Task: estimate the HSE06 on r2SCAN geometries result for an In atom (with a share of the trapped electrons; neighbours O at 2.15, 2.17 and 2.23 Å; nearest metal In at 2.86 Å; 3.82 Å from the defect) at interstitial H (charge -1; as a hydroxyl; nearest metals Ga at 2.5 Å, Ga at 2.6 Å, Ga at 2.8 Å, Ga at 3.0 Å and Ga at 3.2 Å) in indium gallium oxide (amorphous, 1 In per 5 Ga) (remark: such values missed their lab check, which had only other elements; a learned potential made the glass; metals trap two of the electrons, and in HSE06 such forms are almost never as stable as charge +1; includes a lasting rearrangement of the glass).
Answer: QCC C_Q for In-115 -308 MHz and EFG tensor asymmetry 0.82

Q: What does HSE06 on r2SCAN geometries give for cubic BN (F-43m) with Ge on 6.25% of the N sites (5.3×10²¹ cm⁻³) (periodic array of neutral dopants, at the undoped r2SCAN lattice, site symmetry -43m, no spin-orbit coupling) (remark: not checked against measurements; another form is close in energy, and other methods may prefer it; its carriers are neither clearly free nor bound; the valence band edge is ill-defined)?
A: The calculated ⟨E$_{IB}$⟩ − E$_{V}$ of the lowest minority-spin gap impurity band is 2.10 eV, the calculated bottom of the lowest minority-spin impurity band in the gap, above the valence band edge is 1.78 eV, the calculated upper band edge of the lowest minority-channel dopant band within the bandgap, referenced to the VBM is 2.85 eV, the occupation of the lowest in-gap minority-spin impurity band is 89 %, the localisation on the Ge atom of the lowest minority-spin in-gap impurity band is 36 % and the projection of the lowest minority-spin in-gap impurity band onto the atoms adjacent to Ge is 30 %.

Task: estimate the r2SCAN ΔSCF on r2SCAN+rVV10 geometries result for a surface Hf atom (bonded to 6 O, and to O of the adsorbate; 1.9 Å below the adsorbate-free surface's top heavy atom) beside the adsorbed product of the step O-H* + AlMe2(OiPr) → O-AlMe(OiPr)* + CH4 on hydroxyl-terminated monoclinic HfO$_{2}$ ($\bar{1}$11) (terminal OH: 2.3 nm⁻², bridging OH: 2.3 nm⁻², H$_{2}$O: 2.3 nm⁻²) (coverage 0.76 per nm²) (remark: its lab check passed, but had no case like this; its calibration, in a metal, may not carry over; the product may have lower forms; less sure for a transition metal in a compound).
Answer: Hf 4f7/2 core ionization energy (relative to the vacuum level of the surface with no adsorbate, calibrated using one experimental peak) 21.13 eV

Q: What does r2SCAN give for an O atom (bonded to 4 Zn; 3.49 Å from the defect) at an O vacancy (charge 0; the missing O was bonded to 1 In and 3 Zn; nearest metals Zn at 1.7 Å, In at 2.4 Å, Zn at 2.4 Å, Zn at 2.7 Å and Zn at 3.0 Å) in indium zinc oxide (amorphous, 1 In per 2 Zn) (remark: such values missed their lab check; a learned potential made the glass)?
A: The nuclear quadrupole coupling constant C_Q of ¹⁷O is -2.91 MHz and the EFG tensor asymmetry is 0.68.

Task: estimate the HSE06 on r2SCAN geometries result for the O atom (of those within 4 Å) whose 1s level changes most at interstitial H (charge -1) in InGaZnO$_{4}$ (amorphous, quench rate = 3 K/ps) (remark: such values missed their lab check; a learned potential made the glass; most sites include a lasting rearrangement of the glass; most sites probably have a lower form).
Answer: mean magnitude of the ¹⁷O quadrupolar coupling constant C_Q over 31 sites 4.01 MHz, lower end of the range of ¹⁷O C_Q magnitudes across 31 sites 2.10 MHz, 31-site maximum of the magnitude of C_Q = eQV_zz/h for O-17 6.24 MHz and 1σ dispersion in the magnitude of C_Q (e²qQ/h) for ¹⁷O over 31 sites 1.16 MHz

Task: estimate the r2SCAN result for an O atom (bonded to 4 In and 1 Zn; 3.19 Å from the defect) at an O vacancy holding one H (charge +1; as H on metal; the missing O was bonded to 4 In; nearest metals In at 2.1 Å, In at 2.2 Å, In at 2.3 Å, In at 2.8 Å and In at 3.8 Å) in a-InGaZnO (In:Ga:Zn = 4:1:1) (remark: not checked against measurements; a learned potential made the glass; without the cell's charged background, about 0.2 eV higher per unit of positive charge; with the core hole its sign may differ).
Answer: initial-state O 1s binding energy relative to the average for oxygen in the defect-free film 0.33 eV and initial-state chemical shift of the O 1s XPS binding energy from the same atom's defect-free value 0.08 eV

Q: What does rev-vdW-DF2//r2SCAN+rVV10 give for the etch step (*Ge)2(*GeH)Ge(OCH3) + H2O(g) → (*Ge)2Ge(OCH3)(OH) + *GeH2 (H2O breaking the Ge-Ge dimer bond) on germanium (100) surface in the 2×1 reconstruction with one hydrogen atom at each end of every dimer (1.28 nm² cell) (remark: r2SCAN+rVV10 missed its lab check on barriers)?
A: The forward barrier from the adsorbed state is 1.15 eV, the transition-state energy minus the sum of the isolated reactant energies is 0.75 eV and the reverse barrier is 0.83 eV.

Q: What does HSE06 on r2SCAN geometries give for a Ga atom (bonded to 4 O; 3.63 Å from the defect) at interstitial H (charge +1; as a hydroxyl; nearest metals Zn at 2.4 Å, In at 2.5 Å, Zn at 2.5 Å, In at 2.6 Å and Zn at 2.7 Å) in a-InGaZnO (In:Ga:Zn = 1:1:4) (remark: such values missed their lab check; a learned potential made the glass; includes a lasting rearrangement of the glass)?
A: The C_Q(⁷¹Ga) is -16.9 MHz.